DFT results

r2SCAN+rVV10 run on Pt2PbGa2 (P6_3/mmc, No. 194) finished: formation energy per atom = -0.50 eV per atom
SCAN+rVV10 run on ordered In0.6Ga0.4As (P4/mmm, No. 123) (remark: doubtful: it includes the strain energy of another functional's geometry) finished: formation energy per atom = 0.08 eV per atom
PET-OMat-S (machine-learned potential) run on Mo6AlSi (P4/mmm, No. 123) finished: formation energy per atom = 0.02 eV per atom
r2SCAN+rVV10 run on Mo4S2Te3Se3 (Pm, No. 6) finished: formation energy per atom = -0.63 eV per atom
HSE run on SrEuAg2Cu2Ge4 (C222) (remark: doubtful: it includes the strain energy of another functional's geometry) finished: formation energy per atom = -0.33 eV per atom
r²SCAN run on V5Co (Cmmm, No. 65) (remark: doubtful: it includes the strain energy of another functional's geometry) finished: formation energy per atom = -0.07 eV per atom
LDA run on Pd6NiAl2 (Fmmm, No. 69) (remark: doubtful: it includes the strain energy of another functional's geometry) finished: formation energy per atom = -0.56 eV per atom
LDA run on Mn4Rh4CoIr3Si4 (P-43m, No. 215) (remark: doubtful: it includes the strain energy of another functional's geometry) finished: formation energy per atom = -0.37 eV per atom